Simulation summary

Compound  Space group  Case  Theory  Remark  Result
Ag2MgMnO4  P2/m  -  r2SCAN  -  net magnetic moment 0.00 μB per atom
ZnGeAsP  I212121  temperature: 300, mass of: P, mass: 9.0  Boltzmann equation in r²SCAN, with P's mass set to 9  -  mean lattice thermal conductivity at 300 K by the Boltzmann equation in r2SCAN, with one element's mass changed 22.48 W/(m K); lattice thermal conductivity in its best direction at 300 K by the Boltzmann equation in r2SCAN, with one element's mass changed 23.38 W/(m K); lattice thermal conductivity in its worst direction at 300 K by the Boltzmann equation in r2SCAN, with one element's mass changed 21.81 W/(m K); ratio of the best direction's lattice thermal conductivity to the worst's at 300 K by the Boltzmann equation in r2SCAN, with one element's mass changed 1.07; mean lattice thermal conductivity with one isotope of each element at 300 K by the Boltzmann equation in r2SCAN, with one element's mass changed 23.72 W/(m K); mean width of the phonons, as a share of their frequency, at 300 K by the Boltzmann equation in r2SCAN, with one element's mass changed 0.50 %
In3Te2  R-3m  -  G0W0@r²SCAN  -  lifetime of electrons at 2 eV by G0W0 10.9 fs; inelastic mean free path of electrons at 2 eV by G0W0 9.6 nm; inelastic mean free path of electrons at 5 eV by G0W0 2.3 nm; lifetime of holes at 2 eV by G0W0 8.8 fs; inelastic mean free path of holes at 2 eV by G0W0 5.2 nm
Mo2B3  P63/mmc  -  r2SCAN  -  spread of the superconducting gap over the Fermi surface in r2SCAN, with any correction for spin-orbit coupling 38 %; London penetration depth without defects in r2SCAN, with any correction for spin-orbit coupling 48 nm; coherence length without defects in r2SCAN, with any correction for spin-orbit coupling 40 nm; product of λ and the phonons' mean square energy in r2SCAN, with any correction for spin-orbit coupling 1233 meV²; logarithmic mean energy of the phonons that couple 29.8 meV
Pb2CdTeO6  C2/c  -  r²SCAN with the gap of HSE06, with independent particles  -  film's extinction coefficient k at 633 nm 0.00; film's refractive index n at 633 nm 2.29
Ti5CN4  C2/m  -  r2SCAN  -  bulk modulus 289 GPa
Ti8ON4  P-4m2  -  r2SCAN  -  shear modulus 88 GPa; Young's modulus 232 GPa
NaO3  Imm2  -  r²SCAN+U, for one domain at 0 K  -  size of the longitudinal piezoelectric coefficient d along c 20.5 pC/N
Y6In2O  Fm-3m  -  r²SCAN+rVV10  the magnetic order is undecided  largest atomic moment 0.20 μB; magnetisation 0.00 T; size of the spin polarisation at Fermi level 0.00 %; lead of parallel spins over the best other order -1 meV per magnetic atom
Ti3Si  P42/n  (111) surface  PBEsol  -  work function 3.67 eV
ZnInON  Pca21  -  HSE06  -  computed band gap 1.37 eV
Sc3Ru2Au  P-3m1  (10-13) surface  r2SCAN  -  surface energy 1.86 J/m²
Li2CuSb  F-43m  temperature: 300  HSE06  -  lattice thermal conductivity along c at 300 K by the Boltzmann equation in HSE06 3.56 W/(m K)
Hg2PbGeP4  I-4  -  r2SCAN  -  volume 24.6 Å³ per atom
ScSnH  Pnma  temperature: 300  r2SCAN  -  share of the heat-carrying phonons' scattering that is by four-phonon collisions at 300 K by the Boltzmann equation in r2SCAN 7.0 %; free path beyond which half of the heat is carried at 300 K by the Boltzmann equation in r2SCAN 11.7 nm
PrZn2P2  P-3m1  (0001) surface  r2SCAN  -  surface energy 0.55 J/m²
Cr3Si-type Mo3Pt  -  -  r2SCAN  -  spin polarisation of the current, negative for the minority spin 0.00 %; lowest plasma frequency of any direction 4.82 eV; highest plasma frequency of any direction 4.82 eV; resistivity times mean free path 9.6 10⁻¹⁶ Ω m²; resistivity times mean free path, along the best axis 9.6 10⁻¹⁶ Ω m²; resistivity times mean free path, along the worst axis 9.6 10⁻¹⁶ Ω m²
TbCu4Hg  F-43m  -  r²SCAN with the coupling to phonons  -  Sommerfeld coefficient γ in r2SCAN 8.19 mJ/(mol K²)
Y2MgIr2  Immm  -  r²SCAN, from the Fermi surface  -  mean plasma frequency 3.57 eV
Nb3AsTe3  P63/m  -  r2SCAN  -  shear modulus 48 GPa; Young's modulus 117 GPa
ZnAl2GeN4  Pmn21  -  r²SCANh  -  formation energy -1.01 eV per atom
niobium hemicarbide (Nb2C)  P-3m1  -  r²SCAN+D4  -  net magnetic moment 0.00 μB per atom
Heusler ScNi2Sn  Fm-3m  -  r²SCAN+rVV10  -  formation energy -0.56 eV per atom
Cu4CdZnSn2S8  P-42m  -  derived from AMSET without the carriers' screening of phonons (r²SCAN's bands fitted to HSE06's, with spin-orbit coupling), and from the phonons' Boltzmann equation (r²SCAN)  -  peak figure of merit with holes at 600 K for the lattice scaled from 300 K 0.429